r²SCAN+rVV10 on rescaled r²SCAN geometries gives interstitial C in Re (space group P63/mmc) (under 1 bar each of CH4 and H2, if no compound forms) (remark: the same calculation in r2SCAN missed its lab check on heats of solution) a log10 of the solubility in C atoms per host atom (100 °C) of -8.3 and a log10 of the solubility in C atoms per host atom (400 °C) of -2.4.
RPBE on rescaled r²SCAN geometries gives vacancy-trapped carbon in Os (space group P6₃/mmc, no. 194) (vacancies in equilibrium, under 1 bar each of CH4 and H2, if no compound forms) (remark: not checked against measurements) a log10 of the solubility in C atoms per host atom (100 °C) of -67.2, a log10 of the solubility in C atoms per host atom (400 °C) of -34.5 and a log10 of the solubility in C atoms per host atom (800 °C) of -19.2.